Computed values

low-density amorphous InGaZnO4 (5.53 g/cm³), Ga atom (bonded to 4 O; 3.81 Å from the defect) at an O vacancy (charge 0; the missing O was bonded to 1 In, 1 Ga and 1 Zn; nearest metals Zn at 1.4 Å, Ga at 1.7 Å, In at 1.9 Å, Zn at 2.8 Å and Zn at 3.4 Å)
functional: DFT (r2SCAN)
remark: not checked against measurements; a learned potential made the glass; with the core hole its sign may differ
Ga 1s XPS binding energy shift (initial-state approximation) referenced to the mean of all Ga sites in the defect-free film: 0.11 eV
ΔEB(Ga 1s, initial state) with respect to the same site in the defect-free cell: 0.12 eV